First-principles data

Compound & Symmetry & Case & Theory & Remark & Formation energy [eV/atom] \\
\hline
L12 TaRh3 & Pm-3m, cubic & - & optB88-vdW & doubtful: it includes the strain energy of another functional's geometry & -0.6 \\
YInN & P3m1, trigonal & superlattice with a 2 + 2 repeat & PBEsol & - & -0.7 \\
MgNbCo2 & Fm-3m, cubic & - & LDA & - & -0.1 \\
Co4Ni4N & I4/mmm, tetragonal & superlattice with a 1 + 1 repeat & HSE06 & doubtful: it includes the strain energy of another functional's geometry & 0.0 \\
IrCo2Ni2 & P4/m, tetragonal & superlattice with a 1 + 1 repeat & r2SCAN & doubtful: it includes the strain energy of another functional's geometry & 0.0 \\
PbSiGe6C2 & Imm2 & 1 + 1 superlattice & PBEsol & - & 0.4 \\
monoclinic barium bismuthate & C2/m, monoclinic & - & r2SCAN & - & -2.0 \\
La2Co2NiPt & Pmna, orthorhombic & superlattice with a 2 + 2 repeat & PBEsol & - & -0.3 \\